* CSiGe2 (Pmm2, orthorhombic): GAM electronic density of states near the Fermi level (within about 0.2 eV) 0.227 states/eV per atom, Fermi velocity averaged over the Fermi surface 8.900 10⁵ m/s
* PtGaAgZn (P4mm, tetragonal): HSE03+SOC electronic density of states near the Fermi level (within about 0.2 eV) 0.301 states/eV per atom
* Rh2In2Sn (P-3m1, trigonal), -1.5% equibiaxial strain in (0001): HSEsol electronic density of states near the Fermi level (within about 0.2 eV) 0.312 states/eV per atom, energy relative to the unstrained structure 7.309 meV atom⁻¹, mean in-plane stress (negative in compression) -4.184 GPa
* SrPtSb-type BaPtAs: r²SCAN electronic density of states near the Fermi level (within about 0.2 eV) 0.649 states/eV per atom, Fermi velocity averaged over the Fermi surface 4.496 10⁵ m/s
* Hf4AuGa (I422, tetragonal): HISS electronic density of states near the Fermi level (within about 0.2 eV) 0.897 states/eV per atom
* Sc2Ir3Ga (R-3m), on the lattice of Y2Ir3Ga: LDA electronic density of states near the Fermi level (within about 0.2 eV) 0.697 states/eV per atom
* Ge5Sn3 (R3m): optB88-vdW electronic density of states near the Fermi level (within about 0.2 eV) 0.101 states/eV per atom
* Hf2MoCu (Fm-3m, cubic): v2-sregTM electronic density of states near the Fermi level (within about 0.2 eV) 0.699 states/eV per atom, Fermi velocity averaged over the Fermi surface 4.108 10⁵ m/s
* Nb4W3Mo2 (P-3m1): HISS+SOC electronic density of states near the Fermi level (within about 0.2 eV) 0.456 states/eV per atom
* Sc2Ir (I4/mmm, tetragonal): r2SCAN+D3(BJ)+SOC electronic density of states near the Fermi level (within about 0.2 eV) 0.773 states/eV per atom, Fermi velocity averaged over the Fermi surface 3.462 10⁵ m/s
* CaZrIr2 (P4/mmm, tetragonal): HSE06 (remark: doubtful) electronic density of states near the Fermi level (within about 0.2 eV) 0.311 states/eV per atom, Fermi velocity averaged over the Fermi surface 6.255 10⁵ m/s
* Sc2AsSe (R-3m, rhombohedral): TM electronic density of states near the Fermi level (within about 0.2 eV) 0.405 states/eV per atom, Fermi velocity averaged over the Fermi surface 5.780 10⁵ m/s
* ZrAg5 (P-62m, hexagonal): WC electronic density of states near the Fermi level (within about 0.2 eV) 0.640 states/eV per atom
* Zr2Cu2GeSiSb2 (P-4m2, tetragonal): MN12-SX electronic density of states near the Fermi level (within about 0.2 eV) 0.112 states/eV per atom
* Pb5C4Ge (I-4m2), +1% biaxial strain in the (001) plane: GGA-PBEsol electronic density of states near the Fermi level (within about 0.2 eV) 0.141 states/eV per atom, energy relative to the unstrained structure 1.302 meV atom⁻¹, mean in-plane stress (negative in compression) 1.039 GPa
* PdAl6Ge2 (P-62m): HSE06 electronic density of states near the Fermi level (within about 0.2 eV) 0.254 states/eV per atom
* FeB-type hafnium monosilicide (Pnma, orthorhombic), +1% equibiaxial strain in (100): LAK electronic density of states near the Fermi level (within about 0.2 eV) 0.198 states/eV per atom
* Ta6O (C2/m), +2.4% biaxial strain in the (001) plane: r2SCAN+SOC electronic density of states near the Fermi level (within about 0.2 eV) 0.494 states/eV per atom, energy relative to the unstrained structure 18.47 meV atom⁻¹, mean in-plane stress (negative in compression) 7.409 GPa
* WO2 (Fm-3m), -1% biaxial strain in the (001) plane: HSE06 electronic density of states near the Fermi level (within about 0.2 eV) 0.460 states/eV per atom, Fermi velocity averaged over the Fermi surface 2.588 10⁵ m/s, energy relative to the unstrained structure -46.77 meV atom⁻¹, mean in-plane stress (negative in compression) 8.470 GPa
* Ti3In3Al2 (P-62m, hexagonal): r²SCAN electronic density of states near the Fermi level (within about 0.2 eV) 0.800 states/eV per atom
* Y2InO (R-3m, rhombohedral): LAK electronic density of states near the Fermi level (within about 0.2 eV) 0.386 states/eV per atom, Fermi velocity averaged over the Fermi surface 4.907 10⁵ m/s
* Ba2CuNiGe6 (Amm2, orthorhombic): GGA-PBEsol electronic density of states near the Fermi level (within about 0.2 eV) 0.316 states/eV per atom, Hill-averaged shear modulus GH 46.44 GPa, Hill-averaged Young's modulus 115.4 GPa, Poisson's ratio (Hill) 0.243, longitudinal wave velocity of the polycrystalline aggregate 4.453 km s⁻¹, polycrystalline shear wave velocity 2.596 km s⁻¹
* LaAlSi (P-6m2, hexagonal), with the lattice vectors of LaAlGe: LDA electronic density of states near the Fermi level (within about 0.2 eV) 0.163 states/eV per atom
* Ti2SiN (P63/mmc): HISS electronic density of states near the Fermi level (within about 0.2 eV) 0.262 states/eV per atom